DFT results

According to GGA-PBEsol, a Zr substitutional on Ta (next to 7 Mo and 7 Ta) in Ta₃Mo₂ (R-3m) (1/21 substitution) has a density of states within about 0.4 eV of the Fermi level of 0.779 states/eV per atom.
According to r2SCAN+SOC, Pt₂Sn (I4/mmm) has a density of states within about 0.4 eV of the Fermi level of 0.351 states/eV per atom.
At the GGA-PBEsol level, a vanadium substitutional on Mo in Ta₄Mo₂RuCo (R-3m) (1/8 substitution) shows a density of states within about 0.4 eV of the Fermi level of 0.558 states/eV per atom, a spin polarisation near the Fermi level of 23.01 %, a net spin moment of the cell of 4.117 μB and a largest spin moment on one atom of 1.006 μB.
At the GGA-PBEsol level, La2Pt4InSi3 (P-4m2) shows a density of states within about 0.4 eV of the Fermi level of 0.537 states/eV per atom.
According to GGA-PBEsol, a Pt substitutional on Ag in Ca₂AgIn (Fm-3m) (1/8 substitution) has a density of states within about 0.4 eV of the Fermi level of 0.629 states/eV per atom.
According to r²SCAN, Al substituting for Ga (12-fold site) in UPtGa5 (P4/mmm) (20% Al) (remark: not the ground state; doubtful: the cell isn't fully relaxed) has a density of states within about 0.4 eV of the Fermi level of 0.668 states/eV per atom, a spin polarisation near the Fermi level of 40.79 %, a net spin moment of the cell of 2.093 μB and a largest spin moment on one atom of 2.011 μB.
At the GGA-PBEsol level, Si substituting for P in Ga2AlN2P (P63mc) (1 in 6) shows a density of states within about 0.4 eV of the Fermi level of 0.080 states/eV per atom.
According to GGA-PBEsol, a Cs substitutional on Ba in Ba₂MnO₄ (I4/mmm) (1/10 substitution) (remark: not the ground state) has a density of states within about 0.4 eV of the Fermi level of 0.317 states/eV per atom, a spin polarisation near the Fermi level of 90.62 %, a net spin moment of the cell of 14 μB and a largest spin moment on one atom of 2.320 μB.
According to GGA-PBEsol, neutral antisite Hf on the vanadium sublattice in ordered Hf₀.₅Ti₀.₅V₄Si₃ (C2) (calculated in a cell of 32 atoms) has a density of states within about 0.4 eV of the Fermi level of 0.776 states/eV per atom.
At the OFR2 level, a Se substitutional on S in HfSnS₂Te₂ (P-3m1) (1/8 substitution) shows a density of states within about 0.4 eV of the Fermi level of 0.192 states/eV per atom.
According to OFR2, La₈Ir₃Te₄Se (R-3m) has a density of states within about 0.4 eV of the Fermi level of 0.725 states/eV per atom.
At the TM level, Sn substituting for Zr (site 2 of 2) in Zr4InC2Se (P-6m2) (1 in 16) shows a density of states within about 0.4 eV of the Fermi level of 0.310 states/eV per atom.
At the r2SCAN+D3(BJ) level, neutral antisite Ta on the Hf sublattice (site 3 of 4) in Hf₄TaSSe₉ (P1) (calculated in a cell of 30 atoms) shows a density of states within about 0.4 eV of the Fermi level of 0.220 states/eV per atom.
According to r2SCAN+rVV10, a neutral O vacancy defect in double perovskite Ba₂LuIrO₆ (calculated in a cell of 30 atoms) has a density of states within about 0.4 eV of the Fermi level of 0.285 states/eV per atom, a spin polarisation near the Fermi level of -86.87 %, a net spin moment of the cell of 6 μB and a largest spin moment on one atom of 1.096 μB.
According to r²SCAN, a neutral Ni vacancy in MnFe4Co2Ni (I4/mmm) (32-atom cell) has a density of states within about 0.4 eV of the Fermi level of 0.590 states/eV per atom, a spin polarisation near the Fermi level of -43.89 %, a net spin moment of the cell of 74.86 μB and a largest spin moment on one atom of 3.111 μB.
According to r2SCAN+D4, an In substitutional on Zn (site 1 of 2) in AgZn₂Ga (R3m) (12.5% In doping) has a density of states within about 0.4 eV of the Fermi level of 0.295 states/eV per atom.